First-principles data

Compound  Symmetry  System  Theory  Remark  Result
GaN  -  (As_N–Fe_Ga) defect complex, charge 0, spin 5/2, about C3v symmetry, nucleus: Ga with 4 N at 1.96 to 1.97 Å, 5.62 Å from the atom with the most spin  HSE  the isotropic part lacks core polarization  smallest-magnitude principal value of the ⁶⁹Ga hyperfine tensor -2.63 MHz; intermediate-magnitude principal value of the ⁶⁹Ga hyperfine tensor -3.08 MHz; ⁶⁹Ga principal hyperfine coupling constant (largest in magnitude) -3.08 MHz
(Y, Mo)-codoped t-Hf0.5Zr0.5O2 (P42/nmc) with dopants on 12.5% and 6.25% of cation sites, respectively  -  cell and ions relaxed to zero stress, single Hf13Zr13Y4Mo2O64 SQS cell  GGA-PBEsol  not checked against measurements; the tetragonal cell is distorted, and is tetragonal only on average  smallest pseudocubic lattice constant 5.089 angstrom; intermediate pseudocubic lattice constant 5.110 angstrom; longest pseudocubic lattice parameter 5.195 angstrom
cassiterite (SnO2)  -  point defect W_Sn, charge +1, spin 1/2, about D2h symmetry, nucleus: O with 1 W at 1.99 Å and 2 Sn at 2.10 to 2.11 Å, 1.99 Å from the atom with the most spin, mean of 4 alike  HSE  sensitive to the k-mesh  oxygen-17 hyperfine interaction tensor eigenvalue closest to zero -3.30 MHz; oxygen-17 hyperfine interaction tensor eigenvalue with the middle absolute value 4.44 MHz; ¹⁷O A-tensor eigenvalue of largest magnitude 6.59 MHz; core contribution to the ¹⁷O Fermi contact term -1.00 MHz
clean AlAs(110) surface  -  reaction P2(g) → P2* (adsorption of a growth species), cell area 1.36 nm²  r2SCAN+rVV10  its k-points omit Γ, so the gap may be too wide  E_HOMO − E_vac of the slab before adsorption -5.81 eV; lowest unoccupied level of the slab before adsorption, relative to vacuum -3.96 eV; post-adsorption slab HOMO vs. E_vac -5.69 eV; lowest unoccupied state of the adsorbate-covered slab, relative to E_vac -4.10 eV
reaction 2 NiCp2(g) + 13/4 [AlH(CH3)2]2(g) → Ni2Al3(s) + 7/2 Al(CH3)3(g) + 4 CpH(g) + 5/2 CH4(g)  -  -  RPBE//rev-vdW-DF2  this method missed its lab check, putting depositions too far uphill  electronic energy of reaction -4.90 eV; reaction free energy ΔG(T = 200 °C, p_i = 1 bar for each gas) -7.72 eV; reaction free energy ΔG(T = 300 °C, p_i = 1 bar for each gas) -8.35 eV; reaction free energy ΔG(T = 400 °C, p_i = 1 bar for each gas) -8.96 eV
initially clean Si(100)-p(2×2) buckled-dimer surface with Cl at a coverage of 10.2 × 10¹⁴ cm⁻²  -  one impact of a neutral 15 eV Ar atom, normal incidence, aimed at a point 0.1 Å from the middle of the widest gap between the top atoms, trajectory passing 0.29 Å from Cl 1.1 Å below the top and 0.60 Å from Si 3.0 Å below the top, slab at 0 K, depth measured down from the host's highest atom, negative above it  r2SCAN molecular dynamics  one trajectory, not a mean  rise in potential energy 89.6 fs into the simulation 8.71 eV; rise in potential energy 128.6 fs into the simulation 10.18 eV; rise in potential energy 206.6 fs into the simulation 8.35 eV; rise in potential energy 284.6 fs into the simulation 8.07 eV; rise in potential energy 323.6 fs into the simulation 7.78 eV; rise in potential energy 407.6 fs into the simulation 6.47 eV
α-cristobalite SiO2(101) with a single-silanol density of 4.9 nm⁻²  -  gain peak (mostly the umbrella of CH3 bonded to C) in the infrared difference spectrum (after less before, reacting groups only, field normal to the surface, 20 cm-1 line width) of the step O-H* + SiMe3(NEt2) → O-SiMe2(NEt2)* + CH4, 1.6 nm² surface cell  r2SCAN+rVV10  such values missed their lab check in r2SCAN+rVV10; the product may have lower forms  harmonic vibrational frequency 1396 cm-1
layer of F adatoms on Si/Ti-terminated TiSi(210)  -  axes b < c < a, 5.1 F atoms/nm²  RPBE on rescaled rev-vdW-DF2 geometries  the same calculation in rev-vdW-DF2 missed its lab check on pure metals  integral adsorption energy per F atom relative to gaseous HF − ½ H2, negative if exothermic -1.05 eV
o-HfO2  Pca2_1  (C_O–N_O) defect complex, charge -1, at a 4-fold site of O, C1 symmetry, atom: the defect's N, with 1 C and 4 Hf as neighbours  r²SCAN  -  single-atom spring constant k_max along the stiffest direction with all other atoms clamped 24.1 eV/Å²; self-force constant along the middle principal axis with the rest of the lattice frozen 14.7 eV/Å²; smallest eigenvalue of the on-site force-constant matrix with all other atoms held fixed 7.43 eV/Å²
hafnon (HfSiO4)  -  point defect N_O, μ_tot(q = +4) = 1 μB, μ_tot(q = +3) = 2 μB  HISS  it has rearranged away from the named sites; the same atoms are lower as another defect; one charge is never the lowest (negative U); the spin is unsure; such values missed their lab check  E_rel (q = +3, from the q = +4 geometry) 0.57 eV
rutile TiO2  P4_2/mnm  (Ga_Ti–V_O) defect complex, charge +1, atom: Ti with 5 O at 1.78 to 1.93 Å, 2.3 Å from the defect  HSE06 ΔSCF on r2SCAN geometries  such values missed their lab check, which had only other elements  Ti 2p BE shift vs. pristine crystal -0.39 eV
In-Ga-O in the amorphous phase (In:Ga at. ratio 1:1)  -  O atom (bonded to 2 In and 2 Ga; 3.71 Å from the defect) at an O vacancy holding one H (charge -1; as H on metal; the missing O was bonded to 3 In and 1 Ga; nearest metals In at 1.6 Å, Ga at 1.7 Å, In at 2.4 Å, In at 2.4 Å and Ga at 3.6 Å)  LAK on r2SCAN geometries  such values missed their lab check; a learned potential made the glass; metals trap two of the electrons, and in HSE06 such forms are almost never as stable as charge +1  ¹⁷O quadrupolar coupling constant C_Q 3.22 MHz
clean TiN(100) slab  -  Mg atom (bonded to 6 C, and to N of the surface) of intact adsorbed MgCp2, surface coverage 0.86 nm⁻²  r2SCAN ΔSCF on r2SCAN+rVV10 geometries  its lab check passed, but had no case like this; partly dissociated, with a bond stretched by over 18%; its calibration, in a metal, may not carry over  Mg 2p3/2 core-level binding energy relative to E_F (calibrated against one experimental peak) 51.62 eV
Mo5Si3  I4/mcm  W5Si3-type crystal, [001] shear loading on (110), cell otherwise free to relax  r²SCAN  -  volumetric strain at a shear strain of 21% 1.9 %; volumetric strain at a shear strain of 24.5% 2.6 %; volumetric strain at a shear strain of 26.3% 3.0 %; volumetric strain at a shear strain of 28% 3.4 %; volumetric strain at a shear strain of 28.9% 3.6 %
[WO2(C7H4O3)(OH)2]²⁻ in aqueous solution  -  distorted octahedral, singlet, ligand bound by 1 carboxyl O and 1 phenolic O; ligand, in any protonation state: salicylate  B3LYP-D4/C-PCM with no outer waters  -  W–O_phenolic distance 2.095 angstrom; distance from the W center to the coordinated carboxyl oxygen 2.201 angstrom; shortest W=O bond length 1.754 angstrom; longest W=O bond length 1.760 angstrom; W–O_OH distance 1.991 angstrom
sixfold-coordinated site on ScF3(100)  -  reaction Sc* + 3 F* + 2 NH3(g) → Sc vacancy + ScF3(NH3)2(g) at a top Sc atom (originally bonded to 6 F), 1.62 nm² supercell  rev-vdW-DF2//r2SCAN+rVV10  not checked against measurements; includes a rearrangement of the surface; the vacancy's form may be peculiar to r2SCAN+rVV10  net reaction energy per atom removed 1.96 eV
β-Si3N4  P6_3/m  (O_i–O_i) defect complex, μ_tot(q = -1) = 1 μB, μ_tot(q = -2) = 0 μB  HSE  such barriers missed their lab check, and real ones can be far lower  classical barrier for electron capture at charge state -1 (configuration-coordinate diagram) 1.03 eV; ΔE_b for e⁻ capture (Marcus), initial charge state -1 0.51 eV; hole capture barrier from Marcus theory (initial charge state -2) 0.16 eV
TaN  P-62m  dissolved La, rich limits from the elemental reference phases or the onset of spontaneous vacancy formation, neglecting secondary compound phases  r²SCAN  this method missed its lab check; may not be converged with the cell's size; this route is in doubt  activation energy for Ta-vacancy-mediated diffusion at equilibrium under Ta-rich conditions, referenced to the most stable site 7.53 eV; Q (V_Ta mechanism, equilibrium, N-rich, from the most stable site) 4.83 eV
Al-site Ru at the commensurate NiAl(110)/TaN(0001) heterointerface, with TaN in the WC structure type and Ta-terminated  -  A = 1.51 nm² per solute, coincidence lattice of 13:20 surface meshes, azimuthal rotation 16.1°, TaN strained by 1.5% and -0.6%  r²SCAN  not checked against measurements; an idealized interface, with no sites tried inside the TaN; the host has moments that may be an artifact; the conductor would break within itself first  free-surface segregation energy from a substitutional site in bulk NiAl (negative if bound), solute on the NiAl fracture surface -0.13 eV
aqueous ligand substitution [TaO(H3SiO4)(OH)3(H2O)]⁻ + H4SiO4 → [Ta(H3SiO4)2(OH)4]⁻ + H2O  -  ligand, in any protonation state: silicate  LC-ωPBE-D3(BJ)/SMD//B3LYP-D4 with no outer waters  not checked against measurements, and ωB97M-V/SMD's mean absolute error on binding constants is 9.3 log units  common logarithm of the reaction equilibrium constant at 25 °C 6.1
gaseous MgCp(OSiMe3)  -  name: (cyclopentadienyl)(trimethylsiloxo)magnesium  ωB97M-V without VV10//ωB97X-D3(BJ)  -  dipole moment 2.24 D
ZrSiO4  I4_1/amd  point defect Al_i  HSE  this charge state isn't settled  nearest-neighbour Al–O distance, charge state +3 1.82 angstrom; nearest-neighbour Al–O distance, charge state +1 1.69 angstrom; nearest-neighbour Al–O distance, charge state 0 1.70 angstrom; nearest-neighbour Al–O distance, charge state -1 1.71 angstrom; nearest-neighbour Al–O distance, charge state -3 1.83 angstrom
hydroxylated (010) surface of β-Ga2O3 with OH densities of 5.8 nm⁻² (terminal) and 5.8 nm⁻² (bridging)  -  surface Ga atom (bonded to 5 O, and to C of the adsorbate; 1.6 Å below the adsorbate-free surface's top heavy atom) beside the adsorbed product of the step O-GaMe2* → O-Ga(CH2)* + CH4 (earlier: GaMe3 binds at O-H and loses Me as CH4), surface coverage 0.73 nm⁻²  PBEsol ΔSCF on r2SCAN+rVV10 geometries  its lab check passed, but had no case like this; the product may have lower forms  Ga 2p3/2 relative binding energy (substrate line set to zero) -0.29 eV
aqueous cleavage of the Si-As bond of SiH2(OH)-AsH2 (a cluster model of arsenic-doped silicon) by acid hydrolysis with H3O⁺  -  with 3 extra explicit water molecules and 1 M etchant, via an associative route  r2SCAN-D4/SMD//B3LYP-D4  this method missed its lab check; the change with temperature is unreliable; probably too high, as the hydronium must stay beside the bond  log10 of the per-bond transition state theory rate in s⁻¹ at 80 °C in 1 M etchant 0.5; log10 of the per-bond transition state theory rate in s⁻¹ at 160 °C in 1 M etchant 1.0
Ga-Zn-O in the amorphous phase (Ga:Zn at. ratio 1:1)  -  Zn atom (with a share of the trapped electrons; neighbours O at 2.03, 2.09 and 2.36 Å; nearest metal Zn at 2.40 Å; 2.82 Å from the defect) at an O vacancy holding one H (charge -1; as H on metal; the missing O was bonded to 2 Ga and 2 Zn; nearest metals Ga at 1.7 Å, Zn at 2.1 Å, Ga at 2.3 Å, Zn at 2.4 Å and Zn at 2.8 Å)  r²SCAN  not checked against measurements; a learned potential made the glass; it may ionize in a larger cell; metals trap two of the electrons; without the cell's charged background, about 0.2 eV higher per unit of positive charge; with the core hole its sign may differ  initial-state chemical shift of the Zn 1s binding energy from its mean in the defect-free film 0.69 eV; Zn 1s binding energy shift in the initial-state approximation, relative to the same atom without the defect 0.41 eV
a single Mn adatom on Al(111) under 1.5% of biaxial compression  -  -  RPBE  not checked against measurements  hopping diffusion barrier E_hop along the lowest-barrier direction 0.028 eV
reaction Ru(cyclo[CH2CHCHCHCHCH])* → Ru* + cyclo[CH2CHCHCHCHCH]* on Ru(0001) precovered with 3.9 CO per nm²  -  supercell area of 1.02 nm²  RPBE//rev-vdW-DF2  DFT didn't follow the whole path  reaction barrier measured from the adsorbed reactant 1.67 eV; reverse barrier referenced to the products adsorbed separately 1.29 eV
homogeneous gas-phase protolytic reaction between MoOCl3 and HCOOH producing MoO(HCOO)Cl2 and HCl  -  -  transition-state theory with Eckart tunneling on PW6B95-D3(BJ)//ωB97X-D3(BJ)  the same calculation in ωB97M-V missed its lab check on rates; overstated, as the saddle lies below the reactants  common logarithm of the high-pressure limiting rate coefficient in cm³ molecule⁻¹ s⁻¹ at 100 °C -15.6; common logarithm of the high-pressure limiting rate coefficient in cm³ molecule⁻¹ s⁻¹ at 200 °C -15.5; common logarithm of the high-pressure limiting rate coefficient in cm³ molecule⁻¹ s⁻¹ at 300 °C -15.4; common logarithm of the high-pressure limiting rate coefficient in cm³ molecule⁻¹ s⁻¹ at 400 °C -15.3
substitutional S on the O site near the interface of amorphous HfO2 on monolayer MoS2  -  1.4 Å deep in the a-HfO2 layer measured from interface 2, bonded to 3 Hf  HSE06+D3(BJ)  one site in one model; a nearby site is lower; a lower state of another sort isn't counted; includes a wider rearrangement of the stack; not converged with the cell's size; an unsure charge correction; its depth differs with its charge; this method missed its lab check  effective correlation energy U for defect charge q = +4 1.20 eV
ZrC  Fm-3m  zinc diffusion via vacancies, Zr-site species + V_Zr pair, chemical-potential range cut off by elemental precipitation or spontaneous vacancies, stability against other compounds not imposed  r²SCAN  this method missed its lab check; a lower path may be missing; diffusion in real samples may be far faster  activation energy of diffusion with equilibrium vacancies, Zr-rich 8.64 eV; activation energy of diffusion with equilibrium vacancies, C-rich 7.49 eV
a single N adatom on Ir(100)  -  -  RPBE  not checked against measurements  E_ad, free-atom reference (negative for exothermic adsorption) -4.868 eV
intermediate of the gas-phase ligand exchange MoO2(acac)2 + SiH3N(CH3)2 → MoO2(N(CH3)2)(acac) + SiH3OC(CH3)(CHC(CH3)(O))  -  singlet, with both the old and the new bonds; acac: acetylacetonate  ωB97X-V  -  r(Mo–O) of the scissile bond 2.32 angstrom; Mo-O Mayer bond order (bond broken by the reaction) 0.29; r(Si–N) of the scissile bond 1.99 angstrom; Si-N Mayer bond order (bond broken by the reaction) 0.57; r(Mo–N) for the bond made in the reaction 2.14 angstrom; MBO(Mo–N) for the bond formed during the reaction 0.67